Task: estimate the DD-PBE0 on HSE06 geometries result for antimony incorporated on the nitrogen sublattice in aluminum nitride (AlN) (charge -1, spin 1/2, about Cs symmetry, nucleus: Sb with 4 Al at 2.36 to 2.41 Å, part of the defect, 2.41 Å from the atom with the most spin) (remark: the isotropic part lacks core polarization).
Answer: isotropic HFCC a<sub>iso</sub> of antimony-121 -14.8 MHz and axial component (A∥ − A<sub>iso</sub>)/2 of the antimony-121 hyperfine tensor 0.55 MHz

Q: What does optB86b-vdW on r2SCAN geometries give for silicon diffusing by the vacancy mechanism in tetragonal Ru<sub>2</sub>Al<sub>3</sub> (No. 139) (substitutional on the Al site, paired with V_Al) (remark: not checked against measurements)?
A: The impurity–vacancy binding energy (positive if attractive) is 0.14 eV.

Task: estimate the HSE06 result for a tantalum–magnesium defect pair (Ta<sub>Zr</sub>–Mg<sub>Zr</sub>) in monoclinic zirconia (charge 0, spin 1/2, about C1 symmetry, nucleus: Zr with 7 O at 2.03 to 2.27 Å, 2.2 Å from the atom with the most spin) (remark: this charge is never the stable one; the isotropic part lacks core polarization).
Answer: ⁹¹Zr anisotropic hyperfine coupling constant b (A∥ = a + 2b) 0.65 MHz

Task: estimate the r2SCAN result for an O atom (bonded to 3 In and 1 Ga; 3.27 Å from the defect) at an O vacancy holding two H (charge 0; as two H on metals; the missing O was bonded to 3 In and 1 Ga; nearest metals Ga at 2.1 Å, In at 2.2 Å, In at 2.2 Å, In at 2.3 Å and In at 3.6 Å) in indium gallium oxide (amorphous, 3 In per 1 Ga) (remark: such values missed their lab check; a learned potential made the glass).
Answer: ¹⁷O NMR quadrupolar coupling parameter C_Q -2.51 MHz and asymmetry parameter η of the electric field gradient tensor 0.82

Task: estimate the HSE06 + transition-state theory with a kT/h prefactor result for an ordinary Ga–O bond near the interface between the SiO<sub>2</sub> film and the polar surfaces of GaN (0.0 Å into the GaN from interface 1, the Ga face, (0001), of GaN against SiO2, total charge 0, reaction: among the atoms of Ga-O + HF, a step that breaks Ga-O, Ga-F and O-H and forms Ga-F, Ga-O and O-H) (remark: one path at one site in one model; a more direct path may be much lower; not checked against measurements).
Answer: log10 of the ZPE-corrected forward rate constant in s⁻¹ at 125 °C 7.1, log10 of the ZPE-corrected forward rate constant in s⁻¹ at 400 °C 9.7, common logarithm of the zero-point-corrected back-reaction rate in s⁻¹ at 125 °C -1.1 and common logarithm of the zero-point-corrected back-reaction rate in s⁻¹ at 400 °C 4.8

Q: What does r2SCAN+rVV10 give for a single gold adatom at the B-type step edge, with its triangular microfacet, on zirconium (0001) (remark: this method missed its lab check on metal adatoms; the slab's magnetism may be an artefact)?
A: The adsorption energy at the step foot, relative to the free atom (negative = bound) is -5.084 eV.

Task: estimate the r2SCAN on r2SCAN+rVV10 geometries result for an O atom (bonded to C, and to Hf of the surface) of intact adsorbed EtCOOH on clean m-HfO<sub>2</sub>(-111) (adsorbate coverage of 0.76 per nm²) (remark: at best metastable, as a reacted form is lower; a bond of the surface opens).
Answer: ground-state q<sub>Bader</sub>(O) -1.28 e, final-state Bader charge of O, including the core-hole charge -0.73 e and core-hole-induced increase in the adsorbate's Bader electron count (overestimates CT) 0.32

Task: estimate the ωB97M-V//ωB97X-D3(BJ) result for the exchange reaction GaH<sub>2</sub>F(g) + SiH<sub>4</sub>(g) → GaH<sub>3</sub>(g) + SiH<sub>3</sub>F(g).
Answer: Eckart tunneling correction factor for the highest transition state at 100 °C 1.1, Eckart tunneling correction factor for the highest transition state at 200 °C 1, Eckart tunneling correction factor for the highest transition state at 300 °C 1 and Eckart tunneling correction factor for the highest transition state at 400 °C 1

Q: What does r2SCAN+rVV10 give for the etch step (*N)2(*NH)SiF + HF(g) + H2O(g) → (*N)2SiF2···*NH2 + H2O(g) (HF adding across the Si-N back bond (to *NH), with H2O as the proton's relay; biaxially strained by -4%) on NH<sub>2</sub>/NH-terminated β-Si<sub>3</sub>N<sub>4</sub>(0001) (6.0 NH<sub>2</sub>/nm², 6.0 NH/nm²) (lateral cell size: 1.38 nm²)?
A: The energy of the highest occupied state of the initial slab, referenced to vacuum is -4.30 eV and the lowest unoccupied level of the slab relative to the vacuum level before reaction is -0.59 eV.

Q: What does HSE06 give for a hafnium–arsenic defect pair (Hf<sub>Si</sub>–As<sub>Si</sub>) in quartz (silica) (No. 154) (charge 0, spin 1/2, about C1 symmetry, nucleus: O with 1 Si at 1.63 Å, 1 As at 1.86 Å and 1 Hf at 2.84 Å, 1.86 Å from the atom with the most spin) (remark: this charge is never the stable one)?
A: The smallest-magnitude principal value of the ¹⁷O hyperfine tensor is -85.6 MHz, the ¹⁷O A-tensor eigenvalue of intermediate magnitude is -86.0 MHz, the ¹⁷O A-tensor eigenvalue of largest magnitude is -202 MHz and the core-polarisation term of the isotropic ¹⁷O HFCC is 31.0 MHz.

Task: estimate the r2SCAN+rVV10 result for an Ta adatom on monolayer 1H-MoS<sub>2</sub> (free-standing, one S vacancy in the upper face) under 2% biaxial tension (remark: this method missed its lab check).
Answer: E<sub>ads</sub> at the most favorable site, referenced to the isolated atom, positive for binding 6.52 eV, energy at the penetration transition state, referenced to the free atom -3.74 eV, most favorable site energy measured from bulk tantalum 1.79 eV, energy relative to bulk Ta at the transition state for passing through 4.56 eV, most favorable site energy, adatom on the perfect sheet as reference -3.06 eV and transition-state energy of through-layer migration, adatom on the pristine layer as reference -0.29 eV

Q: What does HSE06 give for Ga on Si's site next to interstitial O in 4H-SiC (P63mc) (4H polytype, charge 0, spin 1/2, on the quasi-cubic site of Si, about Cs symmetry, nucleus: Si with 1 O at 1.65 Å and 3 C at 1.84 to 1.85 Å, 2.63 Å from the atom with the most spin)?
A: The site spin magnetisation (Voronoi-cell integration) is 0.015 electrons, the l = 0 projected spin population in the atom's PAW sphere is 0.006 electrons, the spin-up minus spin-down p occupation in the atom's PAW sphere is 0.009 electrons and the atomic d spin population ρ<sub>d</sub> (PAW sphere) is 0.004 electrons.

Q: What does HSE06 on r2SCAN geometries give for a Ga atom (bonded to 5 O; to 4 O without the defect; 3.78 Å from the defect) at an O vacancy holding two H (charge 0; as two H on metals; the missing O was bonded to 3 Ga; nearest metals Ga at 1.6 Å, Ga at 2.0 Å, Ga at 2.1 Å, Ga at 3.0 Å and Ga at 3.6 Å) in amorphous Ga2O3 (remark: such values missed their lab check; a learned potential made the glass)?
A: The C_Q(⁷¹Ga) is -18.5 MHz.

Q: What does harmonic transition-state theory on rev-vdW-DF2 give for the reaction Ru(dmbd)(CO)3* → Ru(CH3C(CH)C(CH2)CH3)(CO)3* + H* on Ru(10-15) precovered with 1.2 dmbd per nm² (1.69 nm² cell, dmbd: 2,3-dimethylbutadiene) (remark: this method missed its lab check on clean surfaces' barriers; may be too fast, as any rise to the separated fragments isn't counted)?
A: The log10(s<sub>r</sub>) at 300 °C, with s<sub>r</sub> the reactive sticking coefficient without blocking by the layer is 0.0.

Q: What does HISS give for the Si-site vacancy in the interface region of SiO<sub>2</sub> on a 4H-SiC(11-20) substrate (5.3 Å into the 4H-SiC from interface 1, at a site bonded to 4 C, Fermi level at the VBM of 4H-SiC, against Si) (remark: one site in one model; the defect moves or rebonds away from this site; not checked against measurements)?
A: The E<sub>f</sub> (q = +2) is 4.28 eV, the E<sub>f</sub> (q = +1) is 5.72 eV and the E<sub>f</sub> (q = 0) is 8.11 eV.

Q: What does RPBE//rev-vdW-DF2 give for the reaction acac* → CH3CCHC(CH3)O* + O* on Al/Cu-terminated θ-CuAl2(101) (acac: acetylacetonate) (remark: not checked against measurements; the surface itself rearranges)?
A: The reaction energy with each species adsorbed separately is 0.22 eV.

Q: What does HSE06 on r2SCAN+rVV10 geometries give for a bilayer of α-In2Se3-type Ga2Te3 (fourfold side up) on α-In2Se3-type Ga2Te3 (fourfold side down) in AbBcA BcAaB stacking (site order: bottom to top, uppercase = anion) (remark: not checked against measurements; a layer's own planes slip at some shifts, so it may keep its form only by symmetry)?
A: The valence band maximum at 0.33 of the way from Γ to M relative to the upper vacuum level is -4.609 eV, the fraction of the VBM state localized on layer 1 from the bottom is 50 %, the fraction of the VBM state localized on layer 2 from the bottom is 50 %, the CBM with respect to the top-surface vacuum level (at 0.87 of the distance from Γ to M) is -4.001 eV, the wavefunction weight on layer 1 from the bottom at the conduction band edge E<sub>c</sub> is 50 % and the wavefunction weight on layer 2 from the bottom at the conduction band edge E<sub>c</sub> is 50 %.

Q: What does r2SCAN give for a Ga atom (bonded to 4 O; 3.14 Å from the defect) at interstitial H (charge -1; as a hydroxyl; nearest metals Zn at 2.3 Å, Ga at 2.5 Å, Ga at 3.1 Å, Zn at 3.4 Å and Ga at 3.4 Å) in gallium zinc oxide (amorphous, 2 Ga per 1 Zn) (remark: such values missed their lab check; a learned potential made the glass; metals trap two of the electrons)?
A: The C_Q(⁷¹Ga) is -18.7 MHz and the asymmetry parameter η of the electric field gradient tensor is 0.03.

Q: What does transition-state theory on r2SCAN+rVV10 give for one Ne atom in Al<sub>2</sub>SiO<sub>5</sub> with an amorphous structure (at one cell's bottleneck, in a ring of 3 Al, 3 Si and 6 O atoms, centred 1.69 Å from the nearest atom of the undisturbed glass, closest contact Ne to O 2.36 Å) (remark: not checked against measurements; a learned potential made the glass; uncertain by an order of magnitude or more; a real film may be far more permeable)?
A: The log10 permeability coefficient (mol m⁻¹ s⁻¹ Pa⁻¹) for that cell at 25 °C, dilute gas is -33.3, the log10 permeability coefficient (mol m⁻¹ s⁻¹ Pa⁻¹) for that cell at 200 °C, dilute gas is -26.2, the log10 permeability coefficient (mol m⁻¹ s⁻¹ Pa⁻¹) for that cell at 400 °C, dilute gas is -22.5 and the log10 permeability coefficient (mol m⁻¹ s⁻¹ Pa⁻¹) for that cell at 900 °C, dilute gas is -18.8.

Task: estimate the DLPNO-CCSD(T)/CBS//B3LYP-D4 plus ωB97M-V/SMD solvation result for the In(OH)<sub>2</sub>(H<sub>2</sub>O)-PH<sub>2</sub> + H<sub>2</sub>O<sub>2</sub> reaction in water (In–P bond oxidation, cluster model of InP) (multistep oxidation pathway, [etchant] = 1 M, without additional explicit water) (remark: this method missed its lab check; B3LYP-D4 and ωB97M-V disagree, so the saddle may be misplaced; the metal has fewer neighbors than in many solids, so may react far more easily than its film; the metal may hold too few waters; ωB97M-V's barriers on metals are below measured ones).
Answer: Gibbs energy of activation at 25 °C taken as the largest increase from the reactants or any preceding minimum 114.6 kJ mol⁻¹ and log₁₀(k<sub>TST</sub>/s⁻¹) per bond (25 °C, [etchant] = 1 M) -7.3

Task: estimate the r2SCAN result for GaP (F-43m) at a substitutional Sn doping level of 3.9×10²⁰ cm⁻³ (Ga-site dopant fraction x = 1.56%) (ordered doping, neutral -43m-symmetry centers, lattice parameters constrained to those of the undoped r2SCAN crystal) (remark: not checked against measurements).
Answer: mean nearest-neighbour distance of tin 2.506 Å, magnitude of the Sn off-centring from the lattice site 0.00 Å and mean undoped-host bond length at the substitution site 2.361 Å

Task: estimate the RPBE//r2SCAN+rVV10 result for the etch step CCl4(g) → CCl3 (on 1 Ru) + Cl (on 1 Ru), where the CCl3 is held only through its Cl, with no bond from its C to the surface (CCl4 breaking its C-Cl bond) on clean RuAl(110) slab (in-plane supercell area: 1.00 nm2) (remark: not checked against measurements; its electronic state is in doubt; r2SCAN+rVV10's magnetism here may be an artefact).
Answer: energy change for the same dissociation on going from isolated reactants to the most stable product identified (whose bonding need not match the equation) -1.35 eV

Q: What does PBEsol on rescaled r2SCAN geometries give for interstitial S in Pt (Fm-3m) (under 1 bar of S2, if no compound forms) (remark: not checked against measurements; run without spin, though r2SCAN would give the crystal moments; the small cell strains the interstitial, raising its energy)?
A: The log₁₀ c<sub>eq</sub> (dissolved S atoms per host atom, T = 100 °C) is -31.7, the log₁₀ c<sub>eq</sub> (dissolved S atoms per host atom, T = 400 °C) is -19.8 and the log₁₀ c<sub>eq</sub> (dissolved S atoms per host atom, T = 800 °C) is -14.2.

Q: What does transition-state theory on RPBE//r2SCAN+rVV10 give for the ligand transfer O* + NbCl5 → O-NbCl4* + Cl*, which hands Cl to a top Al atom (originally bonded to 3 O) on amorphous Al<sub>2</sub>O<sub>3</sub> at zero adsorbate coverage (in-plane supercell area: 1.11 nm2) (remark: not checked against measurements; a higher saddle may lie on the way; a ligand has nearly transferred in the adsorbed state; one patch of a glass that a learned potential made)?
A: The log10 of the unimolecular rate constant in s⁻¹ at 150 °C, adsorbed state to transition state is 0.7, the log10 of the unimolecular rate constant in s⁻¹ at 250 °C, adsorbed state to transition state is 2.9 and the log10 of the unimolecular rate constant in s⁻¹ at 350 °C, adsorbed state to transition state is 4.4.